Computed values

Task: estimate the r2SCAN result for HfLu3As4 (201) (Cmmm, #65).
Answer: electron work function 3.62 eV